At the r²SCAN on HSE06 geometries level, the Sc–Zr complex (Sc_Hf–Zr_Hf) in ferroelectric orthorhombic hafnium dioxide (charge 0, spin 1/2, about C1 symmetry, nucleus: O with 3 Hf at 2.04 to 2.16 Å, 2.74 Å from the atom with the most spin) (remark: the electron may be partly the host's own; in a test radical the isotropic part was over 25% off the all-electron value) shows an isotropic ¹⁷O hyperfine coupling a of -5.97 MHz and an axial ¹⁷O hyperfine coupling b (A∥ = a + 2b) of -5.36 MHz.

According to DD-PBE0 on HSE06 geometries, the F–F complex (F_O–F_O) in baddeleyite (zirconium oxide) (charge +1, spin 1/2, on the O site with 3 Zr at a mean 2.09 Å and the O site with 3 Zr at a mean 2.09 Å, about C1 symmetry, nucleus: O with 4 Zr at 2.13 to 2.30 Å, 2.13 Å from the atom with the most spin) has an isotropic ¹⁷O hyperfine coupling a of 0.94 MHz, an axial ¹⁷O hyperfine coupling b (A∥ = a + 2b) of -7.31 MHz, a quadrupole coupling eQVzz/h of ¹⁷O of 0.55 MHz and a net spin on the atom (in its Voronoi cell) of 0.078 electrons.

According to PBEsol on HSE06 geometries, Pd on the Al site (Pd_Al) in alpha-aluminium oxide in R-3c (charge -2, spin 1/2, about C1 symmetry, nucleus: O with 3 Al at 1.77 to 1.88 Å and 1 Pd at 2.43 Å, 2.43 Å from the atom with the most spin) has an isotropic ¹⁷O hyperfine coupling a of -3.80 MHz, an axial ¹⁷O hyperfine coupling b (A∥ = a + 2b) of -2.38 MHz, a quadrupole coupling eQVzz/h of ¹⁷O of 2.93 MHz and a net spin on the atom (in its Voronoi cell) of 0.011 electrons.